1. Ge4Sn4S2Te5Se (P2/m), +1.5% biaxial strain in the (001) plane: PET-OMAD-S (machine-learned potential) energy relative to the unstrained structure 2.049 meV/atom, ⟨σ∥⟩ (tension positive) 0.866 GPa
2. Hf5Te4 (I4/m, tetragonal), +1.5% shear deformation between [001] and [100]: PET-OMAD-S (machine-learned potential) energy relative to the unstrained structure 0.923 meV/atom, shearing stress 0.837 GPa
3. kyanite (Al2SiO5) (P-1, triclinic), -0.8% strain applied along the [100] axis: PET-OMAD-S (machine-learned potential) energy relative to the unstrained structure 0.619 meV/atom, uniaxial stress (tension positive) -2.684 GPa
4. silica (I41/amd, tetragonal), +1% strain applied along the [100] axis: PBEsol energy relative to the unstrained structure 0.712 meV/atom, uniaxial stress (tension positive) 1.140 GPa
5. Y2Pt (Pnma), -1% biaxial strain in the (100) plane: PET-MAD-S 1.6 (machine-learned potential) energy relative to the unstrained structure 1.730 meV/atom, ⟨σ∥⟩ (tension positive) -1.119 GPa
6. wurtzite indium nitride (P63mc, hexagonal), +0.75% biaxial strain parallel to (0001): GFN1-xTB (tight binding) energy relative to the unstrained structure 0.809 meV/atom, ⟨σ∥⟩ (tension positive) 0.965 GPa
7. Mg2CdGeS4 (Cm), +1% biaxial strain in the (001) plane: vdW-DF-C09 (remark: doubtful) energy relative to the unstrained structure 1.911 meV/atom, ⟨σ∥⟩ (tension positive) 1.618 GPa
8. platinum pernitride (Pa-3, cubic), ε_biax = -1.5% in the (111) plane, all other strains zero: PET-MAD-S 1.6 (machine-learned potential) energy relative to the unstrained structure 8.944 meV/atom, ⟨σ∥⟩ (tension positive) -10.57 GPa
9. CuScSeTe (R3m), -1.5% uniaxial strain along [11-20]: r2SCAN energy relative to the unstrained structure 0.910 meV/atom, uniaxial stress (tension positive) -0.694 GPa
10. tetramanganese nitride (Pm-3m, cubic), +1.5% biaxial strain parallel to (110): SevenNet-l3i5 (machine-learned potential) energy relative to the unstrained structure 4.508 meV/atom, ⟨σ∥⟩ (tension positive) 4.817 GPa
11. Ag3Au4Pd (I4/mmm, tetragonal), -1.2% biaxial strain parallel to (001): SevenNet-l3i5 (machine-learned potential) energy relative to the unstrained structure 1.485 meV/atom, ⟨σ∥⟩ (tension positive) -1.159 GPa
12. Lu2Br5 (P21/m), -3% uniaxial strain along [010]: HSE06+D3(BJ) energy relative to the unstrained structure 5.078 meV/atom, uniaxial stress (tension positive) -2.106 GPa
13. Zn2Ge2PAs3 (P1), -1% uniaxial strain along [100]: r2SCAN energy relative to the unstrained structure 0.809 meV/atom, uniaxial stress (tension positive) -1.146 GPa
14. φ-In2Ag (I4/mcm, tetragonal), -1.5% strain applied along the [001] axis: LDA (remark: doubtful: the k-mesh, or the interpolation on it, may be too coarse) energy relative to the unstrained structure 0.877 meV/atom, uniaxial stress (tension positive) -0.688 GPa
15. Mg2PbSe2Te (Immm, orthorhombic), +0.75% strain applied along the [001] axis: MACE-MPA-0 (machine-learned potential) energy relative to the unstrained structure 0.314 meV/atom, uniaxial stress (tension positive) 0.510 GPa
16. Pt2K2RbCsTe4 (C2, monoclinic), ε_biax = +1% in the (010) plane, all other strains zero: PET-OMat-S (machine-learned potential) energy relative to the unstrained structure 1.419 meV/atom, ⟨σ∥⟩ (tension positive) 0.622 GPa